Relaxed structures from a DFT study of these cases:
- an O vacancy with added 2 H near the interface of monoclinic HfO2(001) on amorphous SiO2
- an O vacancy near the interface of monoclinic HfO2(001) on amorphous SiO2

They can include metastable forms and reference structures, such as a clean host or a free molecule. Learned potentials proposed many of the starting structures, and made any amorphous part.

A periodic cell (H2Hf50O177Si39, charge -2), relaxed in r2SCAN:
268
Lattice="11.4649 0 0 0.1224 11.5557 0 0 0 26.6217" pbc="T T T"
O 10.502 1.834 0.099
O 0.537 4.086 0.051
O 2.878 8.653 0.091
O 7.938 8.834 0.106
O 3.462 11.329 0.079
O 1.174 6.734 0.203
O 6.174 4.178 0.297
O 2.784 2.305 0.505
O 9.644 5.3 0.516
O 0.586 9.317 0.519
O 7.456 0.245 0.634
Hf 5.677 11.409 0.717
O 5.45 7.022 0.763
Hf 3.539 6.788 0.975
Hf 9.994 9.021 0.989
Hf 0.787 2.239 1.228
Hf 7.774 4.492 1.254
Hf 9.13 0.788 1.415
Hf 4.749 3.203 1.395
Hf 0.141 5.589 1.594
Hf 2.418 10.109 1.558
O 3.625 4.899 1.735
Hf 6.828 7.983 1.689
O 1.203 0.322 1.764
O 8.321 2.684 1.796
O 5.871 9.728 1.885
O 10.634 7.357 1.991
O 5.489 1.447 2.354
O 10.144 10.69 2.395
O 0.928 3.779 2.539
O 7.76 6.169 2.461
O 3.306 8.364 2.563
O 10.825 1.753 2.733
O 8.623 8.675 2.72
O 6.308 4.019 2.821
O 1.705 6.284 2.801
O 3.885 10.979 2.756
O 3.571 2.866 3.225
O 10.351 5.131 3.233
O 8.17 0.571 3.3
O 1.271 9.754 3.272
O 5.907 7.591 3.501
Hf 0.227 0.018 3.666
Hf 7.167 2.307 3.708
Hf 2.637 4.629 3.707
Hf 9.508 6.985 3.728
Hf 4.854 9.363 3.76
Hf 3.995 1.064 4.039
Hf 1.793 7.944 4.145
Hf 8.68 10.303 4.119
Hf 10.879 3.362 4.17
Hf 6.338 5.692 4.192
O 1.957 0.803 4.389
O 6.667 10.052 4.442
O 8.873 3.074 4.478
O 4.339 5.401 4.46
O 11.247 7.579 4.545
O 5.892 1.325 5.029
O 10.571 10.568 5.041
O 1.338 3.654 5.087
O 8.246 5.939 5.112
O 3.672 8.266 5.155
O 11.171 1.483 5.324
O 4.388 10.744 5.338
O 6.625 3.792 5.388
O 2.089 6.1 5.4
O 8.969 8.397 5.365
O 3.62 2.054 5.894
O 1.384 8.984 5.916
O 10.523 4.374 5.968
O 5.976 6.583 6.049
O 8.301 11.259 5.954
Hf 1.612 1.749 6.293
Hf 6.292 10.956 6.32
Hf 8.498 4.058 6.374
Hf 3.946 6.367 6.393
Hf 10.865 8.641 6.355
Hf 9.921 0.431 6.733
Hf 5.344 2.752 6.736
Hf 0.798 5.092 6.802
Hf 7.721 7.339 6.816
Hf 3.125 9.669 6.764
O 2.157 11.459 7.024
O 8.933 2.212 7.062
O 4.392 4.54 7.123
O 6.703 9.102 7.063
O 11.349 6.888 7.207
O 6.236 1.044 7.649
O 10.914 10.282 7.645
O 1.68 3.362 7.688
O 8.611 5.644 7.759
O 4.021 7.964 7.753
O 0.125 1.307 7.921
O 4.804 10.527 7.928
O 7.034 3.625 8.023
O 2.477 5.928 8.036
O 9.366 8.209 8.024
O 4.303 2.438 8.527
O 2.036 9.323 8.518
O 8.901 0.123 8.556
O 11.228 4.77 8.613
O 6.679 7.018 8.676
Hf 7.931 1.894 8.938
Hf 5.669 8.794 8.944
Hf 1.105 11.142 8.896
Hf 3.369 4.227 8.989
Hf 10.259 6.554 9.097
Hf 4.756 0.62 9.319
Hf 0.212 2.935 9.351
Hf 9.406 9.838 9.401
Hf 7.155 5.202 9.504
Hf 2.5 7.575 9.501
O 2.74 0.276 9.646
O 9.67 2.622 9.68
O 7.4 9.545 9.654
O 5.117 4.869 9.874
O 0.554 7.123 9.945
O 6.639 0.869 10.239
O 11.287 10.18 10.217
O 2.089 3.193 10.279
O 8.972 5.578 10.396
O 4.455 7.742 10.385
O 0.488 1.035 10.515
O 5.143 10.235 10.51
O 7.424 3.288 10.629
O 2.853 5.624 10.645
O 9.751 8.014 10.721
O 4.373 1.629 11.08
O 2.121 8.836 11.133
O 11.313 3.895 11.212
O 8.949 10.916 11.172
Hf 2.362 1.216 11.512
O 6.714 6.066 11.513
Hf 9.327 3.368 11.649
Hf 7.038 10.357 11.597
Hf 4.731 5.881 11.665
Hf 10.595 0.096 11.822
Hf 0.133 8.325 11.768
Hf 6.222 2.133 11.926
Hf 3.904 9.454 11.945
Hf 1.577 4.589 12.027
Hf 8.475 6.933 12.293
O 7.547 8.639 12.292
O 3.055 11.151 12.336
O 5.095 3.861 12.577
O 1.471 6.885 12.622
O 2.579 2.887 12.805
O 11.005 9.895 12.755
O 6.68 0.416 12.862
O 9.348 4.883 13.033
O 4.045 7.622 12.962
O 0.667 0.671 13.136
O 7.899 2.695 13.13
O 10.493 7.029 13.152
O 5.426 10.152 13.173
O 3.286 5.344 13.289
O 4.822 1.633 13.64
Si 4.017 3.08 13.564
O 0.479 4.739 13.646
Si 2.749 6.848 13.597
H 9.028 0.457 13.929
Si 10.573 5.524 13.891
Si 5.406 0.025 14.074
Si 8.889 1.906 14.215
O 1.694 9.771 14.206
O 8.078 6.865 14.313
H 10.182 2.587 14.409
Si 0.929 11.251 14.415
O 4.239 11.141 15.032
O 3.738 3.474 15.074
O 2.423 7.386 15.095
O 10.981 10.987 15.203
O 6.412 0.268 15.361
O 10.392 5.336 15.503
Si 1.778 8.814 15.53
O 9.154 8.989 15.479
O 1.736 0.424 15.551
O 8.191 2.078 15.725
Si 8.266 7.627 15.695
Si 10.482 9.698 16.043
O 0.264 8.644 16.064
Si 3.144 11.184 16.157
O 6.827 7.967 16.348
Si 6.846 1.448 16.355
Si 4.424 3.554 16.512
O 5.757 2.654 16.554
O 2.68 9.659 16.582
O 4.678 5.134 16.751
Si 10.204 5.785 17.034
O 8.965 6.81 16.954
O 3.508 0.391 17.499
O 10.175 10.187 17.547
O 3.315 3.048 17.578
O 0.081 6.524 17.563
O 4.589 7.69 17.57
Si 6.083 8.327 17.713
O 7.058 0.818 17.848
Si 4.162 6.158 17.886
O 6.215 9.916 17.886
O 2.581 6.056 18.112
O 9.981 4.618 18.188
Si 3.019 1.669 18.351
O 1.445 1.533 18.685
Si 1.144 6.359 18.75
Si 6.929 11.067 18.765
O 6.651 7.681 19.116
Si 9.97 10.524 19.092
O 4.933 5.681 19.231
O 8.375 10.63 19.392
O 10.632 0.332 19.456
Si 10.686 4.34 19.646
O 1.241 7.704 19.628
O 3.911 1.715 19.691
O 0.631 5.144 19.692
Si 0.312 1.397 19.831
O 10.998 2.796 19.955
Si 6.12 6.442 20.005
O 10.66 9.361 20.001
O 5.863 11.31 19.964
O 7.354 5.452 20.288
Si 0.659 8.895 20.518
O 1.753 10.106 20.472
Si 4.744 0.78 20.699
O 9.771 4.834 20.896
O 1.083 0.973 21.218
O 5.461 6.843 21.449
O 5.765 1.729 21.511
Si 8.304 5.01 21.516
O 3.595 0.009 21.587
Si 2.122 11.229 21.598
O 5.196 4.219 21.974
O 7.717 3.594 22.113
O 0.527 8.438 22.074
Si 6.211 3.013 22.355
Si 5.027 5.731 22.545
O 8.288 6.193 22.654
O 1.661 10.596 23.04
O 3.542 5.865 23.108
Si 0.71 9.308 23.424
O 6.004 5.856 23.83
O 6.059 2.496 23.892
Si 7.404 6.618 23.967
O 10.732 9.78 23.954
O 7.127 8.182 24.241
O 10.143 0.689 24.324
O 11.247 2.981 24.415
O 1.718 4.681 24.359
O 8.26 10.437 24.509
O 3.538 1.451 24.585
Si 3.224 5.198 24.565
O 1.321 8.395 24.605
O 10.721 5.502 24.75
Si 9.795 10.764 24.809
Si 4.816 2.449 24.905
O 4.154 3.913 24.923
Si 0.341 4.358 25.066
Si 11.103 1.604 25.205
O 8.16 6.029 25.276
Si 7.264 9.421 25.305
O 1.138 1.057 25.651
O 3.45 6.243 25.715
O 5.931 10.199 25.727
Si 9.694 6.219 25.771
Si 2.769 1.1 25.975
O 10.144 7.729 25.998
Si 1.377 8.221 26.206
O 5.23 1.846 26.369
O 9.974 10.765 26.421

A periodic cell (H2Hf50O177Si39, charge -1, net moment 1 μB), relaxed in r2SCAN:
268
Lattice="11.4649 0 0 0.1224 11.5557 0 0 0 26.6217" pbc="T T T"
O 0.535 4.081 0.046
O 10.496 1.833 0.094
O 2.88 8.648 0.089
O 7.939 8.838 0.107
O 3.456 11.324 0.08
O 1.177 6.73 0.206
O 6.16 4.171 0.294
O 2.782 2.3 0.506
O 9.645 5.295 0.523
O 0.586 9.311 0.516
O 7.452 0.247 0.626
Hf 5.676 11.406 0.7
O 5.458 7.015 0.755
Hf 3.547 6.785 0.959
Hf 9.995 9.017 0.981
Hf 0.782 2.235 1.218
Hf 7.764 4.491 1.242
Hf 9.127 0.786 1.403
Hf 4.737 3.197 1.386
Hf 0.139 5.584 1.586
Hf 2.413 10.104 1.551
O 3.617 4.899 1.738
Hf 6.828 7.985 1.68
O 1.196 0.316 1.764
O 8.313 2.685 1.794
O 5.864 9.726 1.883
O 10.635 7.355 1.995
O 5.482 1.447 2.354
O 10.139 10.689 2.396
O 0.923 3.774 2.536
O 7.757 6.166 2.459
O 3.3 8.358 2.562
O 10.82 1.75 2.73
O 8.621 8.671 2.719
O 6.303 4.021 2.817
O 1.691 6.278 2.811
O 3.876 10.974 2.759
O 3.562 2.862 3.226
O 10.343 5.124 3.231
O 8.16 0.565 3.29
O 1.264 9.746 3.273
O 5.901 7.585 3.496
Hf 0.222 0.011 3.656
Hf 7.159 2.301 3.692
Hf 2.632 4.625 3.699
Hf 9.506 6.978 3.718
Hf 4.848 9.357 3.749
Hf 3.989 1.059 4.027
Hf 1.786 7.938 4.136
Hf 8.678 10.302 4.105
Hf 10.872 3.357 4.156
Hf 6.332 5.69 4.178
O 1.95 0.798 4.389
O 6.663 10.043 4.442
O 8.867 3.061 4.482
O 4.334 5.398 4.462
O 11.241 7.569 4.554
O 5.884 1.32 5.026
O 10.566 10.558 5.043
O 1.328 3.644 5.089
O 8.238 5.934 5.111
O 3.665 8.258 5.153
O 11.163 1.475 5.323
O 4.382 10.735 5.337
O 6.618 3.788 5.383
O 2.081 6.089 5.406
O 8.964 8.392 5.367
O 3.612 2.046 5.896
O 1.38 8.971 5.924
O 8.295 11.274 5.937
O 10.516 4.378 5.958
O 5.971 6.586 6.048
Hf 1.606 1.742 6.28
Hf 10.863 8.63 6.349
Hf 6.289 10.958 6.302
Hf 8.495 4.056 6.356
Hf 3.941 6.362 6.381
Hf 9.917 0.421 6.717
Hf 5.335 2.751 6.718
Hf 0.792 5.074 6.789
Hf 7.715 7.342 6.798
Hf 3.123 9.661 6.751
O 2.145 11.447 7.02
O 8.948 2.217 7.079
O 4.385 4.537 7.123
O 6.712 9.111 7.073
O 11.338 6.87 7.221
O 6.231 1.047 7.645
O 10.905 10.277 7.648
O 1.676 3.354 7.692
O 8.6 5.65 7.762
O 4.018 7.959 7.755
O 0.119 1.298 7.925
O 4.801 10.526 7.923
O 7.032 3.627 8.006
O 2.468 5.921 8.04
O 9.365 8.204 8.029
O 8.865 0.097 8.534
O 4.307 2.442 8.529
O 2.037 9.316 8.524
O 11.195 4.729 8.603
O 6.681 7.028 8.676
Hf 7.923 1.887 8.916
Hf 5.668 8.801 8.936
Hf 1.112 11.136 8.878
Hf 3.359 4.221 8.98
Hf 10.253 6.526 9.076
Hf 4.755 0.617 9.298
Hf 0.203 2.91 9.35
Hf 9.387 9.835 9.374
Hf 7.131 5.203 9.463
Hf 2.51 7.562 9.481
O 2.741 0.291 9.626
O 9.663 2.525 9.743
O 7.402 9.533 9.682
O 5.116 4.886 9.862
O 0.551 7.088 9.934
O 6.642 0.865 10.239
O 11.274 10.156 10.212
O 2.069 3.186 10.279
O 8.998 5.431 10.393
O 4.453 7.746 10.381
O 0.491 1.003 10.524
O 5.138 10.239 10.505
O 7.378 3.313 10.595
O 2.861 5.612 10.651
O 9.728 7.941 10.72
O 4.375 1.625 11.071
O 2.108 8.797 11.137
O 11.3 3.9 11.21
O 8.949 10.963 11.173
Hf 2.365 1.223 11.498
O 6.734 6.1 11.504
Hf 9.269 3.566 11.562
Hf 7.025 10.386 11.6
Hf 4.738 5.89 11.657
Hf 0.141 8.229 11.746
Hf 10.767 11.503 11.808
Hf 6.206 2.131 11.904
Hf 3.89 9.451 11.933
Hf 1.575 4.582 12.031
O 7.577 8.703 12.35
O 3.013 11.138 12.305
Hf 8.449 6.982 12.351
O 5.114 3.875 12.571
O 1.476 6.837 12.623
O 11.017 9.81 12.737
O 2.59 2.891 12.8
O 6.691 0.437 12.873
O 8.006 2.649 13.017
O 4.042 7.62 12.954
O 9.319 4.91 13.069
O 0.628 0.669 13.152
O 10.501 7.021 13.17
O 5.403 10.185 13.156
O 3.3 5.334 13.298
O 4.836 1.659 13.625
Si 4.023 3.108 13.566
O 0.459 4.714 13.645
Si 2.757 6.839 13.604
H 9.097 0.515 13.831
Si 10.573 5.523 13.92
Si 5.395 0.047 14.074
Si 8.892 1.935 14.227
O 1.685 9.81 14.226
H 10.193 2.611 14.347
O 8.08 6.892 14.346
Si 0.926 11.286 14.455
O 4.214 11.191 15.014
O 3.743 3.474 15.08
O 2.414 7.408 15.083
O 10.958 11.002 15.194
O 6.403 0.272 15.362
O 10.386 5.328 15.523
Si 1.783 8.839 15.539
O 9.16 9.005 15.503
O 1.723 0.453 15.592
O 8.175 2.084 15.694
Si 8.276 7.646 15.736
O 0.274 8.676 16.088
Si 10.485 9.72 16.067
Si 3.148 11.209 16.172
Si 6.832 1.449 16.361
O 6.833 7.969 16.376
O 5.766 2.669 16.549
Si 4.427 3.568 16.521
O 2.703 9.676 16.58
O 4.682 5.148 16.746
O 8.989 6.824 16.977
Si 10.222 5.79 17.06
O 3.53 0.41 17.507
O 3.327 3.058 17.589
O 0.113 6.519 17.554
O 4.597 7.701 17.588
O 10.181 10.229 17.559
Si 6.089 8.339 17.74
O 7.076 0.826 17.843
Si 4.18 6.164 17.899
O 6.232 9.93 17.889
O 2.602 6.057 18.13
O 9.994 4.63 18.213
Si 3.032 1.682 18.371
O 1.46 1.537 18.7
Si 1.163 6.371 18.76
Si 6.94 11.079 18.776
O 6.66 7.699 19.14
Si 9.982 10.547 19.113
O 4.968 5.676 19.227
O 8.385 10.651 19.405
O 10.643 0.353 19.479
O 1.254 7.728 19.615
O 3.926 1.729 19.707
Si 10.704 4.355 19.674
O 0.643 5.169 19.711
Si 0.331 1.411 19.854
O 11.025 2.813 19.973
Si 6.139 6.447 20.019
O 10.671 9.374 20.003
O 5.867 11.322 19.962
O 7.378 5.465 20.303
Si 0.672 8.909 20.519
O 1.762 10.122 20.478
Si 4.755 0.787 20.714
O 9.788 4.843 20.922
O 1.101 0.985 21.239
O 5.786 1.726 21.521
Si 8.318 5.014 21.536
O 5.465 6.84 21.456
O 3.609 0.015 21.599
Si 2.135 11.236 21.613
O 5.207 4.215 21.973
O 7.729 3.596 22.125
O 0.538 8.442 22.071
Si 6.224 3.014 22.363
Si 5.029 5.724 22.547
O 8.294 6.19 22.68
O 3.54 5.854 23.101
O 1.67 10.596 23.05
Si 0.718 9.305 23.425
O 5.998 5.848 23.839
O 6.062 2.501 23.9
Si 7.396 6.61 23.983
O 10.739 9.774 23.959
O 7.122 8.175 24.25
O 10.142 0.684 24.32
O 11.245 2.978 24.408
O 1.708 4.689 24.354
O 8.262 10.431 24.506
O 3.536 1.442 24.583
Si 3.218 5.192 24.557
O 1.323 8.385 24.603
O 10.707 5.494 24.75
Si 9.797 10.759 24.805
Si 4.811 2.445 24.902
O 4.139 3.904 24.927
Si 0.334 4.355 25.059
Si 11.099 1.602 25.198
O 8.145 6.024 25.301
Si 7.265 9.418 25.301
O 1.134 1.06 25.657
O 3.45 6.238 25.707
O 5.93 10.196 25.723
Si 9.686 6.212 25.775
Si 2.766 1.095 25.972
O 10.14 7.721 26.003
Si 1.379 8.214 26.202
O 5.222 1.838 26.367
O 9.973 10.764 26.421

A periodic cell (H2Hf50O177Si39), relaxed in r2SCAN:
268
Lattice="11.4649 0 0 0.1224 11.5557 0 0 0 26.6217" pbc="T T T"
O 0.534 4.081 0.043
O 10.492 1.835 0.091
O 2.883 8.649 0.089
O 7.94 8.846 0.106
O 3.452 11.324 0.084
O 1.183 6.73 0.213
O 6.146 4.168 0.293
O 2.781 2.298 0.511
O 9.647 5.293 0.528
O 0.589 9.309 0.517
O 7.453 0.256 0.617
O 5.465 7.014 0.747
Hf 5.678 11.408 0.68
Hf 3.554 6.785 0.944
Hf 9.995 9.018 0.973
Hf 0.779 2.235 1.212
Hf 7.756 4.497 1.229
Hf 9.125 0.79 1.394
Hf 4.725 3.197 1.38
Hf 2.41 10.103 1.547
Hf 0.135 5.582 1.579
O 3.609 4.904 1.744
Hf 6.827 7.994 1.67
O 1.19 0.315 1.768
O 8.309 2.692 1.798
O 5.855 9.732 1.881
O 10.634 7.356 1.997
O 5.476 1.451 2.358
O 10.135 10.694 2.399
O 0.917 3.774 2.536
O 7.752 6.17 2.451
O 3.293 8.357 2.563
O 10.815 1.752 2.732
O 8.618 8.676 2.717
O 6.298 4.027 2.814
O 1.675 6.277 2.825
O 3.862 10.974 2.769
O 3.553 2.862 3.23
O 10.332 5.121 3.23
O 8.148 0.566 3.28
O 1.257 9.745 3.278
O 5.895 7.589 3.491
Hf 0.216 0.009 3.65
Hf 7.15 2.301 3.679
Hf 2.624 4.626 3.693
Hf 9.5 6.977 3.704
Hf 4.842 9.357 3.741
Hf 3.982 1.06 4.021
Hf 10.865 3.358 4.146
Hf 1.778 7.937 4.127
Hf 8.674 10.308 4.093
Hf 6.324 5.694 4.161
O 1.943 0.802 4.395
O 6.66 10.046 4.445
O 8.861 3.043 4.499
O 4.325 5.402 4.465
O 11.232 7.571 4.559
O 5.874 1.323 5.029
O 1.317 3.64 5.096
O 8.226 5.936 5.102
O 10.559 10.553 5.051
O 3.655 8.256 5.153
O 11.154 1.472 5.333
O 4.376 10.732 5.34
O 6.609 3.79 5.38
O 2.068 6.083 5.415
O 8.953 8.397 5.363
O 3.604 2.044 5.905
O 10.506 4.394 5.949
O 1.374 8.967 5.933
O 8.291 11.305 5.928
O 5.961 6.596 6.042
Hf 1.601 1.74 6.274
Hf 8.49 4.062 6.341
Hf 10.856 8.638 6.334
Hf 6.286 10.972 6.288
Hf 3.933 6.364 6.37
Hf 9.911 0.423 6.715
Hf 5.327 2.759 6.709
Hf 3.119 9.66 6.741
Hf 0.781 5.063 6.781
Hf 7.7 7.356 6.77
O 2.128 11.44 7.021
O 8.986 2.246 7.133
O 4.374 4.541 7.127
O 6.716 9.133 7.079
O 11.328 6.866 7.224
O 6.234 1.06 7.655
O 1.663 3.355 7.703
O 8.58 5.669 7.747
O 10.898 10.284 7.659
O 4.014 7.962 7.756
O 0.112 1.296 7.942
O 4.795 10.539 7.921
O 7.027 3.636 7.992
O 2.455 5.919 8.044
O 9.359 8.217 8.019
O 8.841 0.088 8.533
O 4.31 2.455 8.54
O 2.044 9.318 8.539
O 11.14 4.694 8.607
O 6.665 7.052 8.661
Hf 7.92 1.889 8.918
Hf 5.663 8.822 8.927
Hf 1.115 11.13 8.872
Hf 3.337 4.22 8.973
Hf 10.245 6.537 9.034
Hf 4.758 0.624 9.284
Hf 0.187 2.883 9.353
Hf 7.077 5.223 9.41
Hf 9.376 9.832 9.359
Hf 2.517 7.551 9.464
O 2.741 0.326 9.602
O 7.403 9.538 9.707
O 5.094 4.919 9.845
O 9.658 2.42 9.877
O 0.549 7.043 9.919
O 11.284 10.098 10.214
O 6.653 0.861 10.254
O 2.033 3.183 10.288
O 8.954 5.452 10.359
O 4.446 7.757 10.379
O 5.13 10.25 10.502
O 0.483 0.963 10.553
O 7.334 3.356 10.559
O 2.852 5.598 10.665
O 9.717 7.915 10.709
O 4.391 1.618 11.075
O 2.095 8.742 11.15
O 11.264 3.873 11.232
O 8.971 10.995 11.198
Hf 9.234 3.75 11.448
Hf 2.375 1.228 11.477
O 6.729 6.133 11.51
Hf 7.014 10.422 11.607
Hf 4.735 5.899 11.656
Hf 0.147 8.122 11.724
Hf 10.818 11.324 11.819
Hf 6.218 2.131 11.895
Hf 3.874 9.444 11.918
Hf 1.574 4.568 12.055
O 2.938 11.112 12.261
Hf 8.415 7.03 12.392
O 7.594 8.764 12.393
O 5.141 3.886 12.568
O 1.471 6.78 12.647
O 8.233 2.5 12.814
O 2.606 2.891 12.799
O 11.034 9.688 12.755
O 6.71 0.457 12.908
O 4.034 7.613 12.947
O 9.26 4.891 13.095
O 5.373 10.223 13.13
O 0.54 0.663 13.185
O 10.483 6.967 13.156
O 3.308 5.32 13.315
O 4.858 1.685 13.613
Si 4.038 3.133 13.57
O 0.418 4.669 13.641
Si 2.763 6.829 13.622
H 9.208 0.463 13.757
Si 10.538 5.484 13.936
Si 5.37 0.065 14.078
Si 8.954 1.876 14.173
H 10.247 2.56 14.328
O 1.666 9.857 14.258
O 8.073 6.902 14.367
Si 0.897 11.318 14.511
O 4.152 11.241 14.969
O 3.76 3.474 15.088
O 2.42 7.439 15.078
O 10.928 11.002 15.228
O 6.352 0.245 15.386
O 10.354 5.287 15.533
O 9.169 8.995 15.514
O 1.692 0.494 15.634
O 8.152 2.038 15.573
Si 1.788 8.867 15.554
Si 8.283 7.644 15.77
O 0.286 8.682 16.113
Si 10.483 9.708 16.104
Si 3.138 11.247 16.178
Si 6.83 1.441 16.338
O 6.841 7.958 16.402
O 5.807 2.696 16.525
Si 4.458 3.59 16.525
O 2.715 9.708 16.587
O 4.698 5.175 16.733
O 9.013 6.821 16.992
Si 10.232 5.769 17.074
O 3.558 0.447 17.495
O 0.149 6.475 17.519
O 3.372 3.084 17.603
O 4.608 7.721 17.61
O 10.171 10.201 17.593
O 7.119 0.839 17.815
Si 6.103 8.354 17.766
Si 4.203 6.177 17.908
O 6.273 9.943 17.884
O 2.627 6.064 18.149
O 10 4.625 18.236
Si 3.057 1.708 18.381
O 1.484 1.563 18.697
Si 1.176 6.37 18.753
Si 6.965 11.103 18.772
Si 9.993 10.563 19.142
O 5.01 5.673 19.216
O 6.675 7.717 19.164
O 8.399 10.693 19.43
O 10.674 0.366 19.459
O 1.227 7.744 19.582
O 3.938 1.746 19.722
Si 10.72 4.359 19.697
O 0.654 5.18 19.718
Si 0.358 1.421 19.856
O 5.874 11.348 19.936
O 11.049 2.819 19.992
Si 6.162 6.452 20.03
O 10.671 9.4 20.047
O 7.405 5.477 20.317
Si 0.679 8.912 20.524
O 1.78 10.115 20.478
Si 4.769 0.794 20.719
O 9.808 4.845 20.947
O 1.127 0.981 21.235
O 5.805 1.718 21.534
O 5.47 6.836 21.46
O 3.628 0.008 21.597
Si 8.335 5.015 21.554
Si 2.155 11.229 21.612
O 5.218 4.209 21.97
O 7.741 3.596 22.135
O 0.563 8.429 22.072
Si 6.237 3.013 22.369
Si 5.033 5.716 22.545
O 8.305 6.184 22.704
O 3.542 5.844 23.093
O 1.683 10.591 23.05
Si 0.731 9.3 23.422
O 5.995 5.838 23.843
O 6.066 2.505 23.908
Si 7.392 6.601 23.995
O 10.752 9.77 23.958
O 10.146 0.68 24.316
O 7.12 8.167 24.255
O 11.244 2.977 24.404
O 1.702 4.696 24.351
Si 3.215 5.189 24.549
O 8.27 10.424 24.499
O 3.535 1.437 24.582
O 1.33 8.378 24.605
O 10.698 5.492 24.752
Si 9.805 10.754 24.798
Si 4.808 2.444 24.899
O 4.129 3.899 24.932
Si 0.33 4.356 25.054
Si 11.097 1.603 25.194
O 8.132 6.02 25.324
Si 7.269 9.416 25.292
O 1.131 1.066 25.667
O 3.451 6.236 25.699
O 5.934 10.197 25.715
Si 9.681 6.208 25.778
Si 2.765 1.095 25.971
O 10.138 7.717 26.007
Si 1.383 8.213 26.201
O 5.216 1.835 26.368
O 9.975 10.763 26.418
